DFT results

| crystal | system | functional | remark | MTCS at 100 eV [Å²] | MTCS at 300 eV [Å²] | MTCS at 1000 eV [Å²] | MTCS at 3000 eV [Å²] |
|---|---|---|---|---|---|---|---|
| P–Sr pair (neutral atoms, isolated) | lowest electronic state found, classical scattering, repulsive part of the potential, vs. center-of-mass energy | scalar-relativistic MP2 | not checked against measurements | 4.05 | 2.35 | 1.11 | 0.522 |
| Ru–Ag pair (neutral atoms, isolated) | lowest electronic state found, classical scattering, repulsive part of the potential, vs. center-of-mass energy | scalar-relativistic r2SCAN | not checked against measurements | 4.88 | 3.14 | 1.82 | 1.00 |